DFT (PBEsol) predicts that tetragonal La₃Zn (P4/mmm, #123) has an atomic volume of 29.5 Å³ per atom.
DFT (PBEsol) predicts that cubic Sr₂AlNbO₆ (Fm-3m, #225) has a calculated electronic band gap of 3.06 eV.
DFT (PBEsol) predicts that monoclinic IrRh₅Si₄ (C2/m, #12) has an atomic volume of 13.7 Å³ per atom.
hybrid DFT (HSE06) predicts that NbRuIr2 (P4/mmm) has a calculated electronic band gap of 0.00 eV.
DFT (r2SCAN) gives cubic Rb₃TeF (Pm-3m, #221) (remark: without LO-TO splitting) a highest phonon wavenumber at q = 0 (without LO–TO splitting) of 191 cm⁻¹.
hybrid DFT (HSE06) predicts that AlB4P5 (R3m) (remark: doubtful) has a calculated Eg (direct) of 2.032 eV.
MACE-MPA-0 (machine-learned potential) gives BaAcGaO4 (I4mm) a ΔHf of -2.77 eV per atom.
DFT (r2SCAN) predicts that Na3WO3F3 (R3) has a C33 of 73.19 GPa, a C44 of 29.36 GPa, a Hill-averaged Poisson ratio of 0.276, a longitudinal wave speed cL in a polycrystal of 4.448 km/s, a polycrystalline transverse sound velocity of 2.475 km/s and a Debye characteristic temperature from elastic data of 347.4 K.
HSE12s gives tetragonal PtAl₄Ge (P4/mmm, #123) a compression modulus of 106 GPa.
DFT-LDA gives triclinic InGaAl₂AsPSb₂ (P1, #1) a hole eff. mass (directional harmonic avg.) of 0.141 m_0 and a max. Γ phonon freq. (computed cell) of 374.3 cm⁻¹.
DFT (r2SCAN) gives cubic Zr₂MoAu (Fm-3m, #225) ((001)-plane biaxial strain: +3%) a calculated density of 10.08 g/cc, an average nearest-neighbor distance ⟨dNN⟩ of 2.943 Å, a shortest Au–neighbor distance in the first coordination shell of 2.943 Å, a maximum distance from Au to its first-shell neighbors of 2.943 Å and a lattice strain perpendicular to the (001) planes of -3.214 %.
CHGNet 0.3.0+D3(BJ) (machine-learned potential) gives orthorhombic Cd₂Mg₂S₃Se (Pmm2, #25) (P = 1 GPa) an atomic volume of 24.0 Å³ per atom.
DFT-LDA gives orthorhombic Al₂HfO₅ (Cmcm, #63) an average high-frequency dielectric constant of 3.610 and a directionally averaged long-wavelength refractive index of 1.900.
hybrid DFT (HSE06) predicts that beta-Si3N4 (P63/m) (+2.25% shear strain between [0001] and [1-100]) has a calculated electronic band gap of 5.79 eV. As measured, unstrained Si3N4 (amorphous) has a band gap of 5.0 eV (approximate value).
hybrid DFT (HSE06) gives tetragonal Na₂GeN₂ (I4/mmm, #139) ((100)-plane biaxial strain: -1.5%) a lattice parameter c of 12.31 Å, a calculated density of 3.016 g/cc, an average nearest-neighbor distance ⟨dNN⟩ of 1.951 Å, a shortest Ge–neighbor distance in the first coordination shell of 1.678 Å, a maximum distance from Ge to its first-shell neighbors of 1.678 Å and a lattice strain perpendicular to the (100) planes of 0.696 %.
MACE-MPA-0 (machine-learned potential) gives MgLaPt2Al2 (P-3m1) a compression modulus of 85 GPa.